Calculated properties

Pd2AuGaSn in P3m1 / MACE-MPA-0 (machine-learned potential) (remark: doubtful: the cell is unstable against strain in DFT) / elastic constant C11: 114.0 GPa / elastic constant C12: 88.96 GPa / elastic constant C13: 66.68 GPa / elastic constant C33: 173.1 GPa / elastic constant C44: -19.12 GPa
HfZrTa2Si2 in I4mm / PET-MAD-S 1.6 (machine-learned potential) / elastic constant C11: 169.9 GPa / elastic constant C12: 179.6 GPa / elastic constant C13: 75.32 GPa / elastic constant C33: 311.8 GPa / elastic constant C44: 80.83 GPa